crystal	space group	case	method	remark	result
1T-hafnium diselenide	P3̄m1	freestanding sheet, N = 2 layers	rev-vdW-DF2	-	ionization energy 5.6 eV
ferroelectric sodium nitrite(010)	-	d_slab = 5.4 Å	LAK	-	electron affinity 3.8 eV
orthorhombic ordered Si₀.₇₅Ge₀.₂₅O₂	Immm	-	PBE	-	computed band gap 4.0 eV
trigonal ordered Hg₀.₂₅Zn₀.₇₅S(112̄0)	P3m1	d_slab = 5.8 Å	PBEsol	-	mean distance to the nearest neighbour 2.294 Å; distance between the film's outermost nuclei 4.505 Å; shortest distance between two atoms 2.235 Å
rhombohedral Sn₄C₃Ge(112̄0)	R3m	d_slab = 9.4 Å	PBE	doubtful	work function 4.4 eV
monoclinic Pb₃Sn	C2/m	-	PBEsol	-	formation energy 0.0 eV/atom
TaSnS2Se2	P2/m	sheet, 2 layers	PBE+D3(BJ)	-	density of states within about 0.2 eV of the Fermi level 0.382 states/eV per atom
orthorhombic PdNiGe₂(100)	Pmn2₁	d_slab = 7.0 Å	r2SCAN	-	surface energy 1.4 J/m2